Nb5Sn (Cmmm) by r²SCAN (remark: without LO-TO splitting) -> highest-frequency Γ mode without LO–TO splitting 248 cm^-1
ordered Mg0.25Cd0.75O (P-43m), -1.5% uniaxial strain parallel to [110] by GGA-PBEsol (remark: without LO-TO splitting) -> highest-frequency Γ mode without LO–TO splitting 493 cm^-1